Relaxed structures from a DFT study of B at the Σ11 (113)[1-10] symmetric tilt grain boundary in fcc Ag

They can include metastable forms and reference structures, such as a clean host or a free molecule. Learned potentials proposed many of the starting structures, and made any amorphous part.

A periodic cell (Ag110), relaxed in r2SCAN with the first 15 atoms held:
110
Lattice="7.2568 4.8136 0 -7.2568 4.8136 0 0 0 27.5464" pbc="T T T"
Ag -2.177 2.419 0
Ag 0.725 2.419 0
Ag 3.628 2.42 0
Ag -0.726 7.233 0
Ag 2.177 7.233 0
Ag -5.08 5.034 1.37
Ag -2.177 5.034 1.37
Ag 0.726 5.034 1.37
Ag 3.628 5.034 1.37
Ag 6.531 5.034 1.37
Ag -5.08 5.034 26.176
Ag -2.177 5.034 26.176
Ag 0.726 5.034 26.176
Ag 3.628 5.034 26.176
Ag 6.531 5.034 26.176
Ag -3.628 2.831 2.522
Ag -0.725 2.831 2.522
Ag 2.177 2.831 2.522
Ag -2.177 7.645 2.522
Ag 0.726 7.645 2.522
Ag 0.726 0.645 3.817
Ag -3.628 5.459 3.817
Ag -0.726 5.459 3.817
Ag 2.177 5.459 3.817
Ag 5.08 5.459 3.817
Ag -2.177 3.259 5.016
Ag 0.726 3.259 5.016
Ag 3.629 3.259 5.016
Ag -0.725 8.073 5.016
Ag 2.177 8.073 5.016
Ag -0.725 1.073 6.281
Ag -5.079 5.886 6.281
Ag -2.177 5.886 6.281
Ag 0.726 5.886 6.281
Ag 3.629 5.886 6.281
Ag -3.628 3.692 7.494
Ag -0.725 3.692 7.494
Ag 2.178 3.692 7.494
Ag 5.08 3.692 7.494
Ag 0.726 8.505 7.494
Ag -2.176 1.506 8.759
Ag 0.726 1.506 8.759
Ag -3.628 6.319 8.759
Ag -0.725 6.319 8.759
Ag 2.178 6.319 8.759
Ag -5.079 4.12 9.958
Ag -2.176 4.12 9.959
Ag 0.726 4.12 9.959
Ag 3.629 4.12 9.959
Ag -0.725 8.934 9.958
Ag -0.725 1.936 11.254
Ag 2.178 1.936 11.254
Ag -2.176 6.749 11.254
Ag 0.727 6.749 11.254
Ag 3.629 6.749 11.254
Ag -6.53 4.548 12.406
Ag -3.628 4.548 12.406
Ag -0.725 4.548 12.406
Ag 2.178 4.548 12.406
Ag 5.081 4.548 12.406
Ag -2.176 2.346 13.777
Ag 0.727 2.345 13.777
Ag -3.628 7.159 13.777
Ag -0.725 7.159 13.777
Ag 2.178 7.16 13.777
Ag -6.529 4.549 15.147
Ag -3.628 4.549 15.147
Ag -0.724 4.548 15.147
Ag 2.178 4.548 15.147
Ag 5.081 4.548 15.147
Ag -0.725 1.936 16.298
Ag 2.178 1.936 16.298
Ag -2.176 6.75 16.298
Ag 0.727 6.75 16.299
Ag 3.63 6.75 16.299
Ag -5.079 4.121 17.593
Ag -2.176 4.121 17.593
Ag 0.727 4.121 17.593
Ag 3.63 4.121 17.593
Ag -0.724 8.935 17.593
Ag -2.176 1.506 18.792
Ag 0.727 1.506 18.792
Ag -3.627 6.32 18.792
Ag -0.724 6.32 18.792
Ag 2.178 6.32 18.792
Ag -3.627 3.692 20.056
Ag -0.725 3.692 20.056
Ag 2.178 3.692 20.056
Ag 5.081 3.692 20.056
Ag 0.727 8.506 20.056
Ag -0.725 1.072 21.268
Ag -5.079 5.886 21.268
Ag -2.176 5.886 21.268
Ag 0.727 5.886 21.268
Ag 3.629 5.886 21.268
Ag -2.176 3.259 22.532
Ag 0.726 3.259 22.532
Ag 3.629 3.259 22.532
Ag -0.725 8.072 22.532
Ag 2.178 8.072 22.532
Ag 0.726 0.644 23.73
Ag -3.628 5.458 23.73
Ag -0.725 5.458 23.73
Ag 2.178 5.458 23.73
Ag 5.08 5.458 23.73
Ag -3.628 2.831 25.026
Ag -0.725 2.831 25.025
Ag 2.177 2.831 25.025
Ag -2.177 7.645 25.026
Ag 0.726 7.645 25.026

A slab (Ag110B), relaxed in r2SCAN with the first 15 atoms held:
111
Lattice="7.2568 4.8136 0 -7.2568 4.8136 0 0 0 38.93" pbc="T T F"
Ag -5.083 5.06 18.712
Ag -2.18 5.059 18.712
Ag 0.723 5.059 18.712
Ag 3.626 5.059 18.712
Ag 6.528 5.059 18.712
Ag -2.18 2.446 20.096
Ag 0.723 2.446 20.096
Ag 3.626 2.447 20.096
Ag -0.729 7.26 20.096
Ag 2.174 7.26 20.096
Ag -5.083 5.065 21.46
Ag -2.18 5.065 21.46
Ag 0.723 5.065 21.46
Ag 3.626 5.065 21.46
Ag 6.528 5.065 21.46
Ag 0.648 2.493 6.425
Ag 3.7 2.492 6.425
Ag -2.18 2.387 6.496
Ag -0.729 7.2 6.496
Ag 2.174 7.235 6.516
B -5.083 5.808 6.671
Ag -6.613 4.572 7.562
Ag -3.552 4.572 7.562
Ag -0.719 4.615 7.608
Ag 2.174 4.636 7.585
Ag 5.067 4.615 7.608
Ag -0.733 1.98 8.898
Ag 2.174 1.96 8.905
Ag -2.176 6.794 8.897
Ag 0.717 6.764 8.904
Ag 3.631 6.764 8.904
Ag -5.083 4.162 10.108
Ag -2.178 4.175 10.118
Ag 0.728 4.166 10.118
Ag 3.62 4.166 10.118
Ag -0.73 8.988 10.118
Ag -2.178 1.552 11.356
Ag 0.72 1.551 11.359
Ag -3.629 6.364 11.359
Ag -0.73 6.365 11.356
Ag 2.174 6.369 11.354
Ag -3.632 3.742 12.591
Ag -0.725 3.742 12.599
Ag 2.174 3.743 12.594
Ag 5.073 3.742 12.599
Ag 0.724 8.556 12.591
Ag -0.734 1.116 13.822
Ag -5.083 5.931 13.814
Ag -2.175 5.93 13.822
Ag 0.725 5.932 13.821
Ag 3.623 5.932 13.821
Ag -2.181 3.298 15.073
Ag 0.725 3.296 15.077
Ag 3.624 3.296 15.077
Ag -0.727 8.111 15.073
Ag 2.174 8.111 15.08
Ag 0.725 0.678 16.27
Ag -3.633 5.491 16.27
Ag -0.729 5.491 16.274
Ag 2.174 5.491 16.271
Ag 5.078 5.491 16.274
Ag -3.63 2.858 17.57
Ag -0.728 2.858 17.569
Ag 2.174 2.857 17.572
Ag -2.18 7.672 17.569
Ag 0.721 7.672 17.57
Ag -3.631 2.868 22.614
Ag -0.729 2.868 22.615
Ag 2.174 2.869 22.612
Ag -2.18 7.681 22.615
Ag 0.722 7.681 22.614
Ag 0.723 0.685 23.898
Ag -3.632 5.499 23.898
Ag -0.729 5.499 23.897
Ag 2.174 5.499 23.898
Ag 5.077 5.499 23.898
Ag -2.18 3.308 25.108
Ag 0.723 3.308 25.108
Ag 3.624 3.308 25.108
Ag -0.729 8.121 25.108
Ag 2.174 8.121 25.106
Ag -0.729 1.127 26.355
Ag -5.083 5.941 26.357
Ag -2.181 5.941 26.355
Ag 0.722 5.94 26.355
Ag 3.625 5.94 26.355
Ag -3.633 3.749 27.579
Ag -0.729 3.75 27.58
Ag 2.173 3.749 27.58
Ag 5.076 3.75 27.58
Ag 0.723 8.563 27.58
Ag -2.181 1.555 28.822
Ag 0.721 1.555 28.822
Ag -3.631 6.369 28.822
Ag -0.729 6.369 28.822
Ag 2.173 6.367 28.821
Ag -5.083 4.157 30.035
Ag -2.18 4.157 30.035
Ag 0.722 4.158 30.036
Ag 3.624 4.158 30.036
Ag -0.731 8.971 30.035
Ag -0.73 1.999 31.338
Ag 2.173 1.999 31.337
Ag -2.18 6.813 31.338
Ag 0.722 6.812 31.336
Ag 3.625 6.812 31.336
Ag -6.536 4.618 32.41
Ag -3.632 4.618 32.41
Ag -0.729 4.619 32.412
Ag 2.173 4.619 32.413
Ag 5.075 4.619 32.412

A slab (Ag110B), relaxed in r2SCAN with the first 15 atoms held:
111
Lattice="7.2568 4.8136 0 -7.2568 4.8136 0 0 0 38.93" pbc="T T F"
Ag -5.083 5.06 18.712
Ag -2.18 5.059 18.712
Ag 0.723 5.059 18.712
Ag 3.626 5.059 18.712
Ag 6.528 5.059 18.712
Ag -2.18 2.446 20.096
Ag 0.723 2.446 20.096
Ag 3.626 2.447 20.096
Ag -0.729 7.26 20.096
Ag 2.174 7.26 20.096
Ag -5.083 5.065 21.46
Ag -2.18 5.065 21.46
Ag 0.723 5.065 21.46
Ag 3.626 5.065 21.46
Ag 6.528 5.065 21.46
Ag -2.18 2.417 6.522
Ag 0.723 2.419 6.525
Ag 3.626 2.42 6.526
Ag -0.728 7.232 6.525
Ag 2.175 7.231 6.522
Ag -6.534 4.611 7.604
Ag -3.631 4.611 7.604
Ag -0.729 4.611 7.604
Ag 2.174 4.612 7.603
Ag 5.077 4.612 7.603
Ag -0.729 1.958 8.9
Ag 2.174 1.957 8.9
Ag -2.179 6.771 8.9
Ag 0.723 6.771 8.9
Ag 3.626 6.772 8.899
Ag -5.082 4.169 10.122
Ag -2.18 4.169 10.122
Ag 0.723 4.169 10.122
Ag 3.626 4.168 10.122
Ag -0.729 8.982 10.122
Ag -2.18 1.553 11.351
Ag 0.723 1.553 11.353
Ag -3.631 6.366 11.353
Ag -0.728 6.366 11.353
Ag 2.175 6.366 11.351
Ag -3.631 3.741 12.597
Ag -0.729 3.741 12.598
Ag 2.174 3.741 12.598
Ag 5.077 3.741 12.598
Ag 0.723 8.554 12.598
Ag -0.73 1.116 13.814
Ag -5.082 5.929 13.815
Ag -2.18 5.929 13.815
Ag 0.724 5.93 13.814
Ag 3.626 5.929 13.813
Ag -2.18 3.295 15.079
Ag 0.722 3.296 15.079
Ag 3.626 3.296 15.08
Ag -0.728 8.109 15.079
Ag 2.175 8.108 15.079
Ag 0.723 0.676 16.27
Ag -3.631 5.49 16.273
Ag -0.728 5.49 16.271
Ag 2.175 5.491 16.273
Ag 5.076 5.491 16.273
Ag -3.631 2.859 17.569
Ag -0.728 2.858 17.569
Ag 2.175 2.858 17.569
Ag -2.18 7.671 17.568
Ag 0.722 7.671 17.569
Ag -3.631 2.87 22.622
Ag -0.728 2.871 22.616
Ag 2.176 2.869 22.616
Ag -2.182 7.682 22.616
Ag 0.723 7.684 22.616
Ag 0.724 0.689 23.898
Ag -3.631 5.501 23.901
Ag -0.73 5.503 23.899
Ag 2.173 5.501 23.901
Ag 5.078 5.501 23.901
Ag -2.174 3.312 25.108
Ag 0.727 3.31 25.101
Ag 3.625 3.309 25.109
Ag -0.733 8.123 25.101
Ag 2.168 8.125 25.109
Ag 3.625 5.94 26.349
Ag -0.722 1.125 26.358
Ag -5.085 5.94 26.365
Ag -2.178 5.94 26.365
Ag 0.716 5.938 26.358
Ag -3.631 3.731 27.572
Ag -0.712 3.746 27.588
Ag 2.179 3.743 27.589
Ag 5.071 3.743 27.589
Ag 0.706 8.56 27.588
Ag -2.177 1.532 28.819
Ag 2.171 6.346 28.819
Ag -3.631 6.387 28.822
Ag 0.717 1.561 28.856
Ag -0.722 6.374 28.856
Ag -5.119 4.132 30.042
Ag -2.144 4.132 30.042
Ag 3.626 4.139 30.097
Ag 0.74 4.159 30.067
Ag -0.746 8.972 30.067
B -3.63 5.585 30.908
Ag 3.625 6.784 31.311
Ag -0.753 1.99 31.354
Ag 0.747 6.803 31.354
Ag 2.052 2.088 31.59
Ag -2.057 6.902 31.591
Ag -6.586 4.571 32.462
Ag -0.677 4.572 32.462
Ag 2.183 4.697 32.506
Ag 5.068 4.698 32.506
Ag -3.632 4.402 32.685

A slab (Ag109B), relaxed in r2SCAN with the first 15 atoms held:
110
Lattice="7.2568 4.8136 0 -7.2568 4.8136 0 0 0 38.93" pbc="T T F"
Ag -5.083 5.06 18.712
Ag -2.18 5.059 18.712
Ag 0.723 5.059 18.712
Ag 3.626 5.059 18.712
Ag 6.528 5.059 18.712
Ag -2.18 2.446 20.096
Ag 0.723 2.446 20.096
Ag 3.626 2.447 20.096
Ag -0.729 7.26 20.096
Ag 2.174 7.26 20.096
Ag -5.083 5.065 21.46
Ag -2.18 5.065 21.46
Ag 0.723 5.065 21.46
Ag 3.626 5.065 21.46
Ag 6.528 5.065 21.46
Ag -2.18 2.42 6.533
Ag 0.723 2.42 6.531
Ag 3.626 2.419 6.529
Ag -0.729 7.233 6.529
Ag 2.173 7.233 6.531
Ag -6.535 4.613 7.609
Ag -3.631 4.614 7.608
Ag -0.729 4.614 7.608
Ag 2.174 4.613 7.609
Ag 5.077 4.613 7.609
Ag -0.728 1.958 8.906
Ag 2.174 1.959 8.905
Ag -2.18 6.772 8.904
Ag 0.722 6.773 8.905
Ag 3.624 6.772 8.906
Ag -5.083 4.17 10.125
Ag -2.18 4.169 10.125
Ag 0.723 4.17 10.125
Ag 3.626 4.169 10.126
Ag -0.729 8.983 10.126
Ag -2.18 1.553 11.357
Ag 0.723 1.553 11.357
Ag -3.63 6.367 11.355
Ag -0.73 6.367 11.355
Ag 2.174 6.367 11.357
Ag -3.631 3.742 12.6
Ag -0.729 3.742 12.6
Ag 2.174 3.741 12.6
Ag 5.077 3.742 12.601
Ag 0.722 8.555 12.6
Ag -0.729 1.116 13.818
Ag -5.082 5.93 13.817
Ag -2.18 5.93 13.817
Ag 0.722 5.93 13.817
Ag 3.626 5.93 13.818
Ag -2.18 3.297 15.079
Ag 0.724 3.296 15.079
Ag 3.626 3.295 15.08
Ag -0.729 8.109 15.081
Ag 2.173 8.11 15.079
Ag 0.723 0.676 16.273
Ag -3.631 5.49 16.273
Ag -0.729 5.49 16.273
Ag 2.174 5.49 16.273
Ag 5.077 5.49 16.275
Ag -3.631 2.858 17.567
Ag -0.729 2.858 17.567
Ag 2.173 2.857 17.57
Ag -2.18 7.672 17.57
Ag 0.724 7.671 17.57
Ag -3.63 2.869 22.613
Ag -0.73 2.869 22.613
Ag 2.174 2.87 22.616
Ag -2.18 7.684 22.617
Ag 0.724 7.684 22.617
Ag 0.723 0.687 23.898
Ag -3.631 5.502 23.9
Ag -0.729 5.502 23.9
Ag 2.174 5.501 23.898
Ag 5.077 5.502 23.899
Ag -2.18 3.311 25.106
Ag 0.717 3.307 25.1
Ag 3.623 3.312 25.105
Ag -0.726 8.125 25.105
Ag 2.18 8.121 25.1
Ag -0.734 1.127 26.362
Ag -5.088 5.936 26.351
Ag -2.18 5.945 26.352
Ag 0.728 5.936 26.351
Ag 3.631 5.94 26.362
Ag -3.623 3.743 27.58
Ag -0.737 3.743 27.58
Ag 2.166 3.742 27.58
Ag 5.077 3.747 27.577
Ag 0.731 8.556 27.58
Ag 0.72 1.551 28.823
Ag -3.636 6.36 28.815
Ag -0.723 6.36 28.815
Ag 2.177 6.364 28.823
Ag -2.18 1.561 28.867
Ag -5.064 4.149 30.027
Ag 0.705 4.149 30.027
Ag 3.6 4.136 30.061
Ag -2.18 4.18 30.052
Ag -0.703 8.95 30.061
B 5.077 5.333 31.141
Ag 2.17 2.002 31.319
Ag 0.727 6.816 31.319
Ag -2.18 6.876 31.329
Ag -0.683 2.053 31.474
Ag 3.58 6.866 31.474
Ag -6.466 4.614 32.388
Ag 2.106 4.614 32.388
Ag -3.613 4.689 32.426
Ag -0.747 4.689 32.426

A slab (Ag109), relaxed in r2SCAN with the first 15 atoms held:
109
Lattice="7.2568 4.8136 0 -7.2568 4.8136 0 0 0 38.93" pbc="T T F"
Ag -5.083 5.059 18.712
Ag -2.18 5.059 18.712
Ag 0.723 5.059 18.712
Ag 3.626 5.059 18.712
Ag 6.528 5.059 18.712
Ag -2.18 2.447 20.096
Ag 0.723 2.447 20.096
Ag 3.626 2.447 20.096
Ag -0.728 7.26 20.096
Ag 2.174 7.26 20.096
Ag -5.083 5.065 21.46
Ag -2.18 5.065 21.46
Ag 0.723 5.065 21.46
Ag 3.625 5.065 21.46
Ag 6.528 5.065 21.46
Ag -2.179 2.419 6.535
Ag 0.724 2.42 6.533
Ag 3.625 2.419 6.534
Ag -0.727 7.233 6.534
Ag 2.174 7.233 6.533
Ag -6.533 4.613 7.61
Ag -3.631 4.613 7.611
Ag -0.728 4.613 7.611
Ag 2.174 4.613 7.611
Ag 5.077 4.612 7.612
Ag -0.728 1.958 8.908
Ag 2.175 1.958 8.908
Ag -2.179 6.772 8.907
Ag 0.723 6.772 8.908
Ag 3.625 6.772 8.908
Ag -5.083 4.169 10.127
Ag -2.179 4.169 10.127
Ag 0.723 4.169 10.127
Ag 3.625 4.169 10.127
Ag -0.728 8.982 10.127
Ag -2.18 1.552 11.358
Ag 0.723 1.553 11.358
Ag -3.631 6.366 11.358
Ag -0.728 6.366 11.358
Ag 2.175 6.367 11.358
Ag -3.631 3.742 12.601
Ag -0.728 3.742 12.601
Ag 2.175 3.742 12.602
Ag 5.077 3.742 12.601
Ag 0.722 8.556 12.602
Ag -0.728 1.117 13.819
Ag -5.082 5.93 13.819
Ag -2.18 5.93 13.819
Ag 0.723 5.93 13.819
Ag 3.626 5.93 13.819
Ag -2.18 3.297 15.079
Ag 0.723 3.297 15.079
Ag 3.626 3.296 15.08
Ag -0.729 8.11 15.08
Ag 2.174 8.11 15.079
Ag 0.724 0.677 16.274
Ag -3.631 5.49 16.275
Ag -0.729 5.49 16.275
Ag 2.174 5.49 16.274
Ag 5.077 5.491 16.274
Ag -3.631 2.858 17.568
Ag -0.729 2.858 17.569
Ag 2.174 2.858 17.57
Ag -2.18 7.672 17.571
Ag 0.723 7.672 17.57
Ag -3.631 2.868 22.61
Ag -0.729 2.868 22.61
Ag 2.175 2.868 22.611
Ag -2.18 7.682 22.615
Ag 0.722 7.682 22.611
Ag 0.722 0.686 23.899
Ag -3.632 5.502 23.902
Ag -0.728 5.502 23.902
Ag 2.175 5.5 23.899
Ag 5.077 5.5 23.895
Ag -2.18 3.311 25.104
Ag 0.722 3.308 25.098
Ag 3.626 3.309 25.105
Ag -0.73 8.123 25.105
Ag 2.174 8.122 25.098
Ag -0.733 1.127 26.35
Ag -5.085 5.941 26.354
Ag -2.18 5.948 26.36
Ag 0.724 5.941 26.354
Ag 3.63 5.94 26.35
Ag 2.181 3.747 27.571
Ag -3.634 3.751 27.568
Ag -0.727 3.751 27.568
Ag 5.076 3.753 27.59
Ag 0.714 8.561 27.571
Ag -2.181 1.541 28.822
Ag 0.715 1.547 28.807
Ag -3.635 6.381 28.823
Ag -0.726 6.381 28.823
Ag 2.181 6.361 28.807
Ag -2.181 4.146 30.007
Ag -5.094 4.159 30.003
Ag 0.732 4.159 30.003
Ag 3.659 4.177 30.09
Ag -0.764 8.991 30.089
Ag -0.736 1.976 31.297
Ag 2.18 2.018 31.318
Ag -2.181 6.832 31.299
Ag 0.715 6.831 31.319
Ag 3.632 6.79 31.297
Ag -6.461 4.634 32.37
Ag -3.609 4.616 32.372
Ag -0.753 4.616 32.372
Ag 2.099 4.634 32.37

A slab (Ag110), relaxed in r2SCAN with the first 15 atoms held:
110
Lattice="7.2568 4.8136 0 -7.2568 4.8136 0 0 0 38.93" pbc="T T F"
Ag -5.083 5.06 18.712
Ag -2.18 5.059 18.712
Ag 0.723 5.059 18.712
Ag 3.626 5.059 18.712
Ag 6.528 5.059 18.712
Ag -2.18 2.446 20.096
Ag 0.723 2.446 20.096
Ag 3.626 2.447 20.096
Ag -0.729 7.26 20.096
Ag 2.174 7.26 20.096
Ag -5.083 5.065 21.46
Ag -2.18 5.065 21.46
Ag 0.723 5.065 21.46
Ag 3.626 5.065 21.46
Ag 6.528 5.065 21.46
Ag -2.183 2.424 6.535
Ag 0.72 2.423 6.535
Ag 3.622 2.423 6.535
Ag -0.731 7.237 6.535
Ag 2.171 7.237 6.534
Ag -6.536 4.616 7.612
Ag -3.634 4.616 7.612
Ag -0.731 4.617 7.611
Ag 2.171 4.616 7.612
Ag 5.074 4.617 7.611
Ag -0.732 1.961 8.909
Ag 2.171 1.961 8.909
Ag -2.182 6.775 8.909
Ag 0.72 6.775 8.909
Ag 3.623 6.775 8.909
Ag -5.085 4.171 10.129
Ag -2.182 4.172 10.128
Ag 0.72 4.172 10.128
Ag 3.623 4.172 10.128
Ag -0.731 8.985 10.128
Ag -2.182 1.555 11.359
Ag 0.72 1.555 11.359
Ag -3.633 6.369 11.359
Ag -0.731 6.369 11.359
Ag 2.172 6.368 11.359
Ag -3.633 3.743 12.602
Ag -0.731 3.743 12.602
Ag 2.172 3.743 12.602
Ag 5.075 3.743 12.602
Ag 0.721 8.557 12.602
Ag -0.73 1.118 13.82
Ag -5.084 5.931 13.819
Ag -2.182 5.932 13.82
Ag 0.721 5.932 13.82
Ag 3.624 5.932 13.82
Ag -2.181 3.297 15.081
Ag 0.722 3.297 15.08
Ag 3.624 3.297 15.08
Ag -0.73 8.111 15.08
Ag 2.173 8.111 15.08
Ag 0.722 0.678 16.274
Ag -3.632 5.491 16.274
Ag -0.729 5.491 16.274
Ag 2.173 5.491 16.274
Ag 5.076 5.491 16.274
Ag -3.632 2.858 17.57
Ag -0.729 2.858 17.57
Ag 2.174 2.858 17.57
Ag -2.18 7.671 17.57
Ag 0.722 7.672 17.57
Ag -3.632 2.868 22.612
Ag -0.729 2.868 22.612
Ag 2.174 2.868 22.612
Ag -2.18 7.681 22.613
Ag 0.722 7.681 22.612
Ag 0.722 0.685 23.898
Ag -3.632 5.498 23.898
Ag -0.729 5.498 23.898
Ag 2.173 5.498 23.898
Ag 5.076 5.498 23.898
Ag -2.181 3.306 25.104
Ag 0.722 3.306 25.104
Ag 3.624 3.306 25.104
Ag -0.73 8.12 25.104
Ag 2.173 8.12 25.104
Ag -0.73 1.125 26.354
Ag -5.084 5.938 26.354
Ag -2.181 5.938 26.354
Ag 0.721 5.938 26.354
Ag 3.624 5.938 26.354
Ag -3.633 3.746 27.576
Ag -0.73 3.746 27.576
Ag 2.172 3.746 27.576
Ag 5.075 3.746 27.576
Ag 0.721 8.56 27.576
Ag -2.182 1.551 28.819
Ag 0.721 1.551 28.819
Ag -3.633 6.365 28.819
Ag -0.731 6.365 28.819
Ag 2.172 6.365 28.819
Ag -5.085 4.153 30.03
Ag -2.182 4.153 30.03
Ag 0.72 4.153 30.03
Ag 3.623 4.153 30.03
Ag -0.731 8.967 30.03
Ag -0.731 1.995 31.332
Ag 2.172 1.995 31.332
Ag -2.182 6.809 31.332
Ag 0.72 6.809 31.332
Ag 3.623 6.809 31.332
Ag -6.537 4.614 32.405
Ag -3.634 4.614 32.405
Ag -0.731 4.614 32.405
Ag 2.172 4.614 32.405
Ag 5.074 4.614 32.405
